Simulation summary

PBEsol on HSE06 geometries predicts that Ge on La's site next to N on O's site in hexagonal La2O3 (space group P-3m1) (charge +1, spin 1/2, on the O site with 4 La at a mean 2.39 Å, about C1 symmetry, nucleus: La with 6 O at 2.36 to 2.69 Å and 1 N at 2.73 Å, 2.73 Å from the atom with the most spin) (remark: this charge is never the stable one; the isotropic part lacks core polarization) has a ¹³⁹La isotropic hyperfine coupling constant of 24.1 MHz and an axial component T of the ¹³⁹La A-tensor (A∥ = a_iso + 2T) of 16.1 MHz.
HSE06 on r2SCAN geometries predicts that heavily doped SiGe (F-43m) with 3.12% substitution of Ge by V ([V] = 7.3×10²⁰ cm⁻³) (neutral dopants arranged periodically in an ordered alloy, fixed undoped r2SCAN cell, without spin-orbit interaction) (remark: not checked against measurements) has a number of free holes contributed by each dopant atom of 1 and a calculated host E_g without dopants of 1.091 eV.
DD-PBE0 on HSE06 geometries gives the complex formed by a Ca-for-Y substitution and a Ca-for-Y substitution in cubic Y2O3 (charge -1, spin 1/2, on the Y site with 6 O at a mean 2.28 Å and the Y site with 6 O at a mean 2.28 Å, about C1 symmetry, nucleus: Y with 6 O at 2.23 to 2.32 Å, 2.32 Å from the atom with the most spin) (remark: this charge is never the stable one; the isotropic part lacks core polarization) a ⁸⁹Y isotropic hyperfine coupling constant of 7.22 MHz and a ⁸⁹Y dipolar hyperfine coupling constant T (A∥ = A_iso + 2T) of -0.15 MHz.
HSE06//r2SCAN+rVV10 predicts that monolayer H-terminated Ge(110) (one H per top Ge atom) after uptake of a further 4.4 H atoms per nm² (lateral cell area of 1.36 nm²) (remark: a rebuilt layer, which a real surface needn't reach; r2SCAN+rVV10 missed its lab check on level shifts) has a highest occupied energy level in the top half of the slab with respect to vacuum of -4.66 eV and a local LUMO energy in the slab's upper half (vacuum level as zero) of -3.15 eV.
G0W0@ωB97X-D3(BJ)//ωB97X-D3(BJ) gives gaseous Ir(acac)(C4H6) (name: (acetylacetonato)(butadiene)iridium) (remark: not checked against measurements) a binding energy of occupied level 19, counted from the highest, with levels of like energy grouped of 16.9 eV, a binding energy of occupied level 20, counted from the highest, with levels of like energy grouped of 17.7 eV, a binding energy of occupied level 21, counted from the highest, with levels of like energy grouped of 17.8 eV, a binding energy of occupied level 22, counted from the highest, with levels of like energy grouped of 19.3 eV, a binding energy of occupied level 23, counted from the highest, with levels of like energy grouped of 20.5 eV and a binding energy of occupied level 24, counted from the highest, with levels of like energy grouped of 22.8 eV.
rev-vdW-DF2//r2SCAN+rVV10 gives the reaction O-H* + O-Ge(OH)3* → (O)2Ge(OH)2* + H2O (condensation; following O-H* + GeCl4 → O-GeCl3* + HCl and then O-GeCl3* + H2O → O-GeCl2(OH)* + HCl and then O-GeCl2(OH)* + H2O → O-GeCl(OH)2* + HCl and then O-GeCl(OH)2* + H2O → O-Ge(OH)3* + HCl; the grafted Ge is bonded to one O of the surface) on amorphous SiO2 with 4.1 OH per nm² (1.45 nm² cell) (remark: not checked against measurements; one patch of a glass that a learned potential made) an E(separated products) − E(initial state) of 0.36 eV.
DFT (r2SCAN) gives the complex formed by a N-on-O antisite and a F-for-O substitution in orthorhombic Si2N2O (space group Cmc21, No. 36) (ground-state configuration in each charge state) (remark: not checked against measurements) a relaxation volume ΔV_rel of the 0 charge state of 3.6 Å3, a biaxial strain coefficient of the formation energy, (001) plane, tensile strain positive, charge state q = 0 of -72 meV/% and a strain derivative of the defect formation energy under uniaxial tension along [100], charge state 0 of -43 meV/%.
r2SCAN with semicore states predicts that an O atom (bonded to 3 Ga at 1.81 to 2.04 Å) in amorphous In-Ga-O with In:Ga = 1:2 (defect-free, melt-quenched sample 5) (remark: such values missed their lab check; a learned potential made the glass) has a C_Q (e²qQ/h) of ¹⁷O of 5.62 MHz.
PBEsol ΔSCF on r2SCAN+rVV10 geometries predicts that an N atom (bonded to 2 C and Ti) of intact adsorbed Ti(NMe2)4 on bare W(110) (coverage 0.88 per nm²) (remark: its lab check passed, but had no case like this; at best metastable, as a reacted form is lower; the hole is probably overscreened in this small cell; a charge-transfer final state, so the main line may lie higher) has a N 1s core-level binding energy relative to E_F (calibrated against one experimental peak) of 398.10 eV.
DD-r2SCAN + one-dimensional multiphonon theory with HSE06 coupling predicts that Cu on Hf's site in HfSiO4 (space group I41/amd) (net spin 3 μB at charge 0 and 2 μB at charge -1) (remark: the same atoms are lower as another defect; the spin is unsure; the carrier moves to other atoms on the way, and a lower barrier may exist; near or past the s-wave limit, so it only shows fast capture; such values missed their lab check badly, and real capture can be far faster) has a direct multiphonon hole capture cross-section at 300 K, charge state -1 of 5.2e-15 cm².
ωB97M-V//ωB97X-D3(BJ) predicts that the gas-phase protolysis Pt(CH3)3Cp + HI → Pt(CH3)2CpI + CH4 (remark: this method missed its lab check on transition metals' reaction enthalpies) has a ΔH of reaction at 298 K of -114.3 kJ/mol, a Gibbs free energy of reaction at 100 °C and 1 bar of -105.9 kJ/mol, a Gibbs free energy of reaction at 200 °C and 1 bar of -103.7 kJ/mol, a Gibbs free energy of reaction at 300 °C and 1 bar of -101.5 kJ/mol and a Gibbs free energy of reaction at 400 °C and 1 bar of -99.2 kJ/mol.
G0W0@ωB97X-D3(BJ)//ωB97X-D3(BJ) gives gaseous CHBr3 (name: tribromomethane) a binding energy of occupied level 1, counted from the highest, with levels of like energy grouped of 10.4 eV, a binding energy of occupied level 2, counted from the highest, with levels of like energy grouped of 10.9 eV, a binding energy of occupied level 3, counted from the highest, with levels of like energy grouped of 11.7 eV, a binding energy of occupied level 4, counted from the highest, with levels of like energy grouped of 14.8 eV and a binding energy of occupied level 5, counted from the highest, with levels of like energy grouped of 16.2 eV.